Compound; Case; Functional; Remark; log10(k_des/s⁻¹) for molecular desorption at 150 °C
amorphous InGaZnO4 with 6.9 OH/nm²; "tetrakis(dimethylamido)hafnium adsorbed on a full inhibitor layer of butanethiol (bound by BuSH + OH* → C4H9S* + H2O; 5.2 per nm²), less one molecule per cell,, supercell area of 1.16 nm²"; transition-state theory on HSE06-D3(BJ)//r2SCAN+rVV10; "not checked against measurements; one patch of a glass that a learned potential made; the slab has a lower form; with estimated vibrations"; 12.9